DFT results

crystal & symmetry & theory & result \\
\hline
Na$_5$Mo$_2$F$_{13}$ & C2/m & r²SCAN+U & mean Bader charge (Na) 0.91 e; mean Bader charge (Mo) 2.62 e; mean Bader charge (F) -0.75 e \\
TaRh$_2$ & Pnma & r²SCAN & mean Bader charge (Ta) 1.55 e; mean Bader charge (Rh) -0.78 e \\
Ba3Cu4P4 & P-3m1 & r²SCAN & mean Bader charge (Ba) 1.28 e; mean Bader charge (Cu) 0.13 e; mean Bader charge (P) -1.09 e \\
PdPt2Cu9 & P4/mmm & r²SCAN & mean Bader charge (Pd) -0.40 e; mean Bader charge (Pt) -0.69 e; mean Bader charge (Cu) 0.20 e \\
LaRu2SiAs & I4mm & r²SCAN & mean Bader charge (La) 1.59 e; mean Bader charge (Ru) -0.69 e; mean Bader charge (Si) 0.36 e; mean Bader charge (As) -0.56 e \\
Li$_2$AgLaI$_6$ & R3 & r²SCAN+rVV10 & mean Bader charge (Li) 0.91 e; mean Bader charge (Ag) 0.40 e; mean Bader charge (La) 1.88 e; mean Bader charge (I) -0.68 e \\
Mg$_6$Rh$_2$Pt & P4$_2$/mnm & r²SCAN & mean Bader charge (Mg) 1.48 e; mean Bader charge (Rh) -3.21 e; mean Bader charge (Pt) -2.48 e \\
La$_2$Ir$_3$Al$_9$ & C2/c & r²SCAN & mean Bader charge (La) 1.27 e; mean Bader charge (Ir) -4.70 e; mean Bader charge (Al) 1.29 e \\
Ca2InGaSe5 & Cmc21 & r²SCAN+rVV10 & mean Bader charge (Ca) 1.53 e; mean Bader charge (In) 1.23 e; mean Bader charge (Ga) 1.06 e; mean Bader charge (Se) -1.07 e \\
La$_6$Ag$_3$Au & P2$_1$/m & r²SCAN & mean Bader charge (La) 1.08 e; mean Bader charge (Ag) -1.48 e; mean Bader charge (Au) -2.02 e \\
Zr2SnSb3 & P-4m2 & r²SCAN & mean Bader charge (Zr) 1.45 e; mean Bader charge (Sn) -0.32 e; mean Bader charge (Sb) -0.86 e \\
V$_3$C$_2$ & Cmcm & r²SCAN & mean Bader charge (V) 1.20 e; mean Bader charge (C) -1.80 e \\
Sc$_6$AgGa$_3$ & P2$_1$/m & r²SCAN & mean Bader charge (Sc) 1.29 e; mean Bader charge (Ag) -2.11 e; mean Bader charge (Ga) -1.88 e \\
RbLiSeCl6 & P312 & r²SCAN+rVV10 & mean Bader charge (Rb) 0.89 e; mean Bader charge (Li) 0.91 e; mean Bader charge (Se) 1.31 e; mean Bader charge (Cl) -0.52 e \\
CsRb2CdBr5 & I4/mcm & r²SCAN+rVV10 & mean Bader charge (Cs) 0.86 e; mean Bader charge (Rb) 0.84 e; mean Bader charge (Cd) 1.00 e; mean Bader charge (Br) -0.71 e \\
MgTi$_4$O$_8$ & P1 & r²SCAN+U & mean Bader charge (Mg) 1.74 e; mean Bader charge (Ti) 2.21 e; mean Bader charge (O) -1.32 e \\
CaGeSi & P2/m & r²SCAN & mean Bader charge (Ca) 1.37 e; mean Bader charge (Ge) -0.79 e; mean Bader charge (Si) -0.57 e \\
RaCaI4 & P2/c & r²SCAN+rVV10 & mean Bader charge (Ra) 1.56 e; mean Bader charge (Ca) 1.54 e; mean Bader charge (I) -0.77 e \\
ZrSb(PO4)3 & R3c & r²SCAN & mean Bader charge (Zr) 2.84 e; mean Bader charge (Sb) 3.31 e; mean Bader charge (P) 3.92 e; mean Bader charge (O) -1.49 e \\
Ba$_3$In$_2$As$_4$ & Pnnm & r²SCAN+rVV10 & mean Bader charge (Ba) 1.33 e; mean Bader charge (In) 0.65 e; mean Bader charge (As) -1.33 e \\
rhodium diselenide (RhSe$_2$) & Pnma & r²SCAN & mean Bader charge (Rh) 0.30 e; mean Bader charge (Se) -0.15 e \\
Mg(VO)2(PO4)2 & C2 & r²SCAN+U & mean Bader charge (Mg) 1.78 e; mean Bader charge (V) 2.18 e; mean Bader charge (P) 3.89 e; mean Bader charge (O) -1.39 e \\
CaPd$_5$ & P6/mmm & r²SCAN & mean Bader charge (Ca) 1.47 e; mean Bader charge (Pd) -0.29 e \\
MoCo$_2$Pt & I$\bar{4}$m2 & r²SCAN & mean Bader charge (Mo) 0.87 e; mean Bader charge (Co) 0.10 e; mean Bader charge (Pt) -1.06 e \\